Simulation summary

| Compound | System | Theory | Remark | Share of the named motion in the band [%] |
|---|---|---|---|---|
| α-cristobalite SiO2(101) surface with 4.9 single silanol groups per nm² | band of the Si-O stretch of OH bonded to Hf and Si (mixed with the motion of the slab's own bonds; bend of OH bonded to Si; 2 modes per cell) at the reacting site after the step O-HfCl3* + N2H4 → O-HfCl2(NHNH2)* + HCl (earlier: HfCl4 binds at O-H and loses Cl as HCl), 1.6 nm² supercell | r²SCAN+rVV10 | the product may have lower forms; less sure, as it couples to atoms that were held | 47 |
| amorphous InGaZnO4 slab bearing 6.9 OH per square nanometer of surface | band of the rock of CH3 bonded to C (mixed with the skeletal bend at Al bonded to C and three O; the 4th highest in wavenumber of 4 such; one mode per cell) at the reacting site before the step O-AlMe(OiPr)* + H2O → O-Al(OH)(OiPr)* + CH4 (earlier: AlMe2(OiPr) monomer binds at O-H and loses Me as CH4), 1.2 nm² supercell | r²SCAN+rVV10 | one small patch, and a learned potential made the glass | 20 |
| adsorbate-free Mo(110) | band of the symmetric stretch of H bonded to Mo and Si (mixed with the antisymmetric stretch of H bonded to Mo and Si; 4 modes per cell) at the reacting site after the step Si2H6 → SiH3* + SiH3*, 1.1 nm² supercell | r²SCAN+rVV10 | the product may have lower forms | 66 |
| bare α-Al2O3(0001) | band of the Al-O stretch of O bonded to two Al and Hf (mixed with the Al-O stretch of O bonded to three Al and Hf; one mode per cell) at the reacting site before the step HfCl3* → HfCl2* + Cl* (earlier: HfCl4 dissociates at its bond to Cl), 1.4 nm² cell | r²SCAN+rVV10 | other bonds also changed, which the equation doesn't show; less sure, as it couples to atoms that were held | 64 |